Simulation summary

BaBeSiO4 [#8]
functional: PBEsol, harmonic
softest optical mode frequency at q = 0 in GGA-PBEsol (negative if unstable): 48 1/cm
highest Γ-point phonon frequency without LO-TO splitting (PBEsol): 953 1/cm
min ωph(q) over cell-doubling q (PBEsol, < 0 if imaginary): -44 1/cm
GGA-PBEsol frequency of the leading phonon instability (negative, 0 if absent): -44 1/cm
upper edge of the PBEsol phonon spectrum: 1042 1/cm

BiSb [Fm-3m]
functional: PBEsol, harmonic
softest optical mode frequency at q = 0 in GGA-PBEsol (negative if unstable): -100 1/cm
highest Γ-point phonon frequency without LO-TO splitting (PBEsol): -100 1/cm
min ωph(q) over cell-doubling q (PBEsol, < 0 if imaginary): 17 1/cm
GGA-PBEsol frequency of the leading phonon instability (negative, 0 if absent): -100 1/cm
upper edge of the PBEsol phonon spectrum: 134 1/cm

yttrium bismuthide (YBi) [#194], element: Y
functional: PBEsol, harmonic
softest optical mode frequency at q = 0 in GGA-PBEsol (negative if unstable): 51 1/cm
highest Γ-point phonon frequency without LO-TO splitting (PBEsol): 180 1/cm
min ωph(q) over cell-doubling q (PBEsol, < 0 if imaginary): 28 1/cm
GGA-PBEsol frequency of the leading phonon instability (negative, 0 if absent): 0 1/cm
upper edge of the PBEsol phonon spectrum: 180 1/cm
⟨ωph⟩ from PBEsol: 104 1/cm

ScOs2Sb [Fm-3m], element: Sb
functional: PBEsol, harmonic
softest optical mode frequency at q = 0 in GGA-PBEsol (negative if unstable): 163 1/cm
highest Γ-point phonon frequency without LO-TO splitting (PBEsol): 274 1/cm
min ωph(q) over cell-doubling q (PBEsol, < 0 if imaginary): 106 1/cm
GGA-PBEsol frequency of the leading phonon instability (negative, 0 if absent): 0 1/cm
upper edge of the PBEsol phonon spectrum: 330 1/cm
⟨ωph⟩ from PBEsol: 175 1/cm

ThBeSn [#194], element: Sn
functional: PBEsol, harmonic
softest optical mode frequency at q = 0 in GGA-PBEsol (negative if unstable): 98 1/cm
highest Γ-point phonon frequency without LO-TO splitting (PBEsol): 510 1/cm
min ωph(q) over cell-doubling q (PBEsol, < 0 if imaginary): 52 1/cm
GGA-PBEsol frequency of the leading phonon instability (negative, 0 if absent): 0 1/cm
upper edge of the PBEsol phonon spectrum: 521 1/cm
⟨ωph⟩ from PBEsol: 213 1/cm

rhombohedral PZO [#160]
functional: PBEsol, harmonic
softest optical mode frequency at q = 0 in GGA-PBEsol (negative if unstable): 84 1/cm
highest Γ-point phonon frequency without LO-TO splitting (PBEsol): 558 1/cm
min ωph(q) over cell-doubling q (PBEsol, < 0 if imaginary): -78 1/cm
GGA-PBEsol frequency of the leading phonon instability (negative, 0 if absent): -78 1/cm
upper edge of the PBEsol phonon spectrum: 788 1/cm

Cs2TlIrBr6 [#225], element: Cs
functional: PBEsol, harmonic
softest optical mode frequency at q = 0 in GGA-PBEsol (negative if unstable): 12 1/cm
highest Γ-point phonon frequency without LO-TO splitting (PBEsol): 212 1/cm
min ωph(q) over cell-doubling q (PBEsol, < 0 if imaginary): 13 1/cm
GGA-PBEsol frequency of the leading phonon instability (negative, 0 if absent): 0 1/cm
upper edge of the PBEsol phonon spectrum: 226 1/cm
⟨ωph⟩ from PBEsol: 85 1/cm

Zr6NiAl2 [#189]
functional: PBEsol, harmonic
softest optical mode frequency at q = 0 in GGA-PBEsol (negative if unstable): 110 1/cm
highest Γ-point phonon frequency without LO-TO splitting (PBEsol): 318 1/cm
min ωph(q) over cell-doubling q (PBEsol, < 0 if imaginary): 18 1/cm
GGA-PBEsol frequency of the leading phonon instability (negative, 0 if absent): 0 1/cm
upper edge of the PBEsol phonon spectrum: 318 1/cm
⟨ωph⟩ from PBEsol: 166 1/cm

ordered Cs0.5Rb0.5F [#225]
functional: PBEsol, harmonic
softest optical mode frequency at q = 0 in GGA-PBEsol (negative if unstable): 88 1/cm
highest Γ-point phonon frequency without LO-TO splitting (PBEsol): 164 1/cm
min ωph(q) over cell-doubling q (PBEsol, < 0 if imaginary): -27 1/cm
GGA-PBEsol frequency of the leading phonon instability (negative, 0 if absent): -27 1/cm
upper edge of the PBEsol phonon spectrum: 242 1/cm

ScCuGe [P-62m]
functional: PBEsol, harmonic
softest optical mode frequency at q = 0 in GGA-PBEsol (negative if unstable): 109 1/cm
highest Γ-point phonon frequency without LO-TO splitting (PBEsol): 287 1/cm
min ωph(q) over cell-doubling q (PBEsol, < 0 if imaginary): 72 1/cm
GGA-PBEsol frequency of the leading phonon instability (negative, 0 if absent): 0 1/cm
upper edge of the PBEsol phonon spectrum: 299 1/cm
⟨ωph⟩ from PBEsol: 182 1/cm

CsYCdSe3 [#63], element: Cs
functional: PBEsol, harmonic
softest optical mode frequency at q = 0 in GGA-PBEsol (negative if unstable): 34 1/cm
highest Γ-point phonon frequency without LO-TO splitting (PBEsol): 214 1/cm
min ωph(q) over cell-doubling q (PBEsol, < 0 if imaginary): 18 1/cm
GGA-PBEsol frequency of the leading phonon instability (negative, 0 if absent): 0 1/cm
upper edge of the PBEsol phonon spectrum: 222 1/cm
⟨ωph⟩ from PBEsol: 112 1/cm

CsLa2CuTeS3 [Cmcm], element: Cu
functional: PBEsol, harmonic
softest optical mode frequency at q = 0 in GGA-PBEsol (negative if unstable): 40 1/cm
highest Γ-point phonon frequency without LO-TO splitting (PBEsol): 325 1/cm
min ωph(q) over cell-doubling q (PBEsol, < 0 if imaginary): 24 1/cm
GGA-PBEsol frequency of the leading phonon instability (negative, 0 if absent): 0 1/cm
upper edge of the PBEsol phonon spectrum: 333 1/cm
⟨ωph⟩ from PBEsol: 141 1/cm

YAl2C2 [#164], element: Y
functional: PBEsol, harmonic
softest optical mode frequency at q = 0 in GGA-PBEsol (negative if unstable): 228 1/cm
highest Γ-point phonon frequency without LO-TO splitting (PBEsol): 600 1/cm
min ωph(q) over cell-doubling q (PBEsol, < 0 if imaginary): 133 1/cm
GGA-PBEsol frequency of the leading phonon instability (negative, 0 if absent): 0 1/cm
upper edge of the PBEsol phonon spectrum: 632 1/cm
⟨ωph⟩ from PBEsol: 393 1/cm

ZrGeSb [#129], element: Sb
functional: PBEsol, harmonic
softest optical mode frequency at q = 0 in GGA-PBEsol (negative if unstable): 101 1/cm
highest Γ-point phonon frequency without LO-TO splitting (PBEsol): 222 1/cm
min ωph(q) over cell-doubling q (PBEsol, < 0 if imaginary): 59 1/cm
GGA-PBEsol frequency of the leading phonon instability (negative, 0 if absent): 0 1/cm
upper edge of the PBEsol phonon spectrum: 227 1/cm
⟨ωph⟩ from PBEsol: 154 1/cm

PdGeS [#198]
functional: PBEsol, harmonic
softest optical mode frequency at q = 0 in GGA-PBEsol (negative if unstable): 110 1/cm
highest Γ-point phonon frequency without LO-TO splitting (PBEsol): 329 1/cm
min ωph(q) over cell-doubling q (PBEsol, < 0 if imaginary): 73 1/cm
GGA-PBEsol frequency of the leading phonon instability (negative, 0 if absent): 0 1/cm
upper edge of the PBEsol phonon spectrum: 340 1/cm
⟨ωph⟩ from PBEsol: 213 1/cm

Tl2ThSnTe4 [#12]
functional: PBEsol, harmonic
softest optical mode frequency at q = 0 in GGA-PBEsol (negative if unstable): 37 1/cm
highest Γ-point phonon frequency without LO-TO splitting (PBEsol): 137 1/cm
min ωph(q) over cell-doubling q (PBEsol, < 0 if imaginary): 26 1/cm
GGA-PBEsol frequency of the leading phonon instability (negative, 0 if absent): 0 1/cm
upper edge of the PBEsol phonon spectrum: 150 1/cm
⟨ωph⟩ from PBEsol: 74 1/cm

LaIrGe2 [#63], element: Ge
functional: PBEsol, harmonic
softest optical mode frequency at q = 0 in GGA-PBEsol (negative if unstable): 48 1/cm
highest Γ-point phonon frequency without LO-TO splitting (PBEsol): 250 1/cm
min ωph(q) over cell-doubling q (PBEsol, < 0 if imaginary): 31 1/cm
GGA-PBEsol frequency of the leading phonon instability (negative, 0 if absent): 0 1/cm
upper edge of the PBEsol phonon spectrum: 251 1/cm
⟨ωph⟩ from PBEsol: 139 1/cm

LiRh4AlGe2 [#166]
functional: PBEsol, harmonic
softest optical mode frequency at q = 0 in GGA-PBEsol (negative if unstable): 121 1/cm
highest Γ-point phonon frequency without LO-TO splitting (PBEsol): 432 1/cm
min ωph(q) over cell-doubling q (PBEsol, < 0 if imaginary): 63 1/cm
GGA-PBEsol frequency of the leading phonon instability (negative, 0 if absent): 0 1/cm
upper edge of the PBEsol phonon spectrum: 436 1/cm
⟨ωph⟩ from PBEsol: 214 1/cm

Ti4CO2N [#166]
functional: PBEsol, harmonic
softest optical mode frequency at q = 0 in GGA-PBEsol (negative if unstable): 129 1/cm
highest Γ-point phonon frequency without LO-TO splitting (PBEsol): 715 1/cm
min ωph(q) over cell-doubling q (PBEsol, < 0 if imaginary): 84 1/cm
GGA-PBEsol frequency of the leading phonon instability (negative, 0 if absent): 0 1/cm
upper edge of the PBEsol phonon spectrum: 716 1/cm
⟨ωph⟩ from PBEsol: 383 1/cm

Rb2LiCrF6 [#225]
functional: PBEsol, harmonic
softest optical mode frequency at q = 0 in GGA-PBEsol (negative if unstable): 104 1/cm
highest Γ-point phonon frequency without LO-TO splitting (PBEsol): 508 1/cm
min ωph(q) over cell-doubling q (PBEsol, < 0 if imaginary): 59 1/cm
GGA-PBEsol frequency of the leading phonon instability (negative, 0 if absent): 0 1/cm
upper edge of the PBEsol phonon spectrum: 554 1/cm
⟨ωph⟩ from PBEsol: 236 1/cm

RbPb2Cl5 [#140]
functional: PBEsol, harmonic
softest optical mode frequency at q = 0 in GGA-PBEsol (negative if unstable): 33 1/cm
highest Γ-point phonon frequency without LO-TO splitting (PBEsol): 216 1/cm
min ωph(q) over cell-doubling q (PBEsol, < 0 if imaginary): 19 1/cm
GGA-PBEsol frequency of the leading phonon instability (negative, 0 if absent): 0 1/cm
upper edge of the PBEsol phonon spectrum: 224 1/cm
⟨ωph⟩ from PBEsol: 105 1/cm

AgYS2 [R-3m], element: Ag
functional: PBEsol, harmonic
softest optical mode frequency at q = 0 in GGA-PBEsol (negative if unstable): 42 1/cm
highest Γ-point phonon frequency without LO-TO splitting (PBEsol): 273 1/cm
min ωph(q) over cell-doubling q (PBEsol, < 0 if imaginary): -32 1/cm
GGA-PBEsol frequency of the leading phonon instability (negative, 0 if absent): -32 1/cm
upper edge of the PBEsol phonon spectrum: 297 1/cm

Y3AlBr3 [#221], element: Y
functional: PBEsol, harmonic
softest optical mode frequency at q = 0 in GGA-PBEsol (negative if unstable): 52 1/cm
highest Γ-point phonon frequency without LO-TO splitting (PBEsol): 303 1/cm
min ωph(q) over cell-doubling q (PBEsol, < 0 if imaginary): 34 1/cm
GGA-PBEsol frequency of the leading phonon instability (negative, 0 if absent): 0 1/cm
upper edge of the PBEsol phonon spectrum: 312 1/cm
⟨ωph⟩ from PBEsol: 141 1/cm

PdSnS [#198]
functional: PBEsol, harmonic
softest optical mode frequency at q = 0 in GGA-PBEsol (negative if unstable): 82 1/cm
highest Γ-point phonon frequency without LO-TO splitting (PBEsol): 290 1/cm
min ωph(q) over cell-doubling q (PBEsol, < 0 if imaginary): 58 1/cm
GGA-PBEsol frequency of the leading phonon instability (negative, 0 if absent): 0 1/cm
upper edge of the PBEsol phonon spectrum: 296 1/cm
⟨ωph⟩ from PBEsol: 183 1/cm